Au4SnSiBi4 (Pm, no. 6) by DFT-PBEsol → mean nearest-neighbour (NN) distance of tin for a coordination number of 3 2.743 Å, mean nearest-neighbour (NN) distance of silicon for a coordination number of 3 2.467 Å
Hf3PtS3Se5 (P3m1, no. 156), +2% biaxial strain in the (0001) plane by r²SCAN+rVV10 → lattice parameter a 3.761 Å, cell parameter along the c axis 23.31 Å, density 7.105 g/cm³, mean distance to the closest neighbouring atom 2.586 Å, shortest Se nearest-neighbour distance 2.508 Å, d_max from Se to its first coordination shell 2.686 Å
Ga4NP2Sb (Pmm2) by DFT-PBEsol → volume per atom 19.4 Å3/atom
Mg5ZnTe6 (P-31m, no. 162), -1% uniaxial strain along [0001] by SG4 → lowest ω_opt(Γ) (< 0 if imaginary) 45.48 1/cm
ordered Zn0.2Cd0.8Se (R3m, no. 160) by PET-MAD-S 1.6 (machine-learned potential) (remark: without LO-TO splitting) → highest Γ-point phonon frequency 223 1/cm
TiMnTe4 (P-3m1, no. 164), at 2 GPa by hybrid DFT (HSE06) → DOS within ~0.2 eV of EF 0.416 states/eV per atom, spin polarisation near the Fermi level 71.32 %, maximum spin magnetic moment on a single atom 3.918 μB
Au5Ni (P4/mmm) by hybrid DFT (HSE06) → lowest ω_opt(Γ) (< 0 if imaginary) 46.74 1/cm
W3N (P6322, no. 182) by RPA@r²SCAN → enthalpy of formation 0.00 eV/atom
Cd3Sn3BiAs2Sb3 (Cm, no. 8) by PET-OMAD-S (machine-learned potential) → aggregate shear-wave velocity VS 1.480 km s⁻¹, elastic Debye temperature θD 155.5 K
Nb3AlC (Pm-3m, no. 221) by LAK → volume per atom 16.2 Å3/atom
SrNiGe2 (R-3m, no. 166) by DFT (LDA) → DOS within ~0.2 eV of EF 0.337 states/eV per atom, average electron speed at the Fermi level 6.547 10⁵ m/s
YFe2Ga2C (P4/mmm), +1.5% biaxial strain in the (001) plane by PET-OMat-S (machine-learned potential) → elastic strain energy 5.875 meV atom⁻¹, half-trace of the in-plane stress tensor (compression negative) 4.322 GPa
SnV3CGe3 (P3m1), on the lattice of SnSi3CGe3 by PBEsol+SOC → DOS within ~0.2 eV of EF 1.027 states/eV per atom, maximum spin magnetic moment on a single atom 1.150 μB, largest single-atom μ_orb (magnitude) 0.029 μB
Ti2MoIr (Fm-3m, no. 225) by DFT (LDA) → calculated bandgap 0.00 eV
ScBiOS2 (Ima2, no. 46) by rev-vdW-DF2 → calculated direct gap Eg,dir 1.435 eV
Rb3Sc2AlSb3H3 (R3, no. 146) by r²SCAN0 → volume per atom 29.7 Å3/atom